Computed values

- atomic N on the Si-terminated hexagonal MoSi2(10-11) surface, 1.4 N atoms/nm², most stable site: rev-vdW-DF2 largest displacement of a host atom 0.30 Å, strain energy of the host lattice 0.35 eV
- Ru(0001) with O at the transition state for inward diffusion, 1.7 O atoms/nm², between its most stable site up to 2.15 Å deep and that 2.15 to 4.3 Å deep: rev-vdW-DF2 largest displacement of a host atom 0.34 Å, strain energy of the host lattice 2.82 eV